First-principles data

Formula & Symmetry & System & Theory & Remark & Theoretical smallest direct gap [eV] \\
\hline
BaZnOS & Pca21 & (100) surface, 6.2 Å film & HSEsol & doubtful: differences from other cells or methods may come from unequal k-meshes, smearings or other settings & 3.290 \\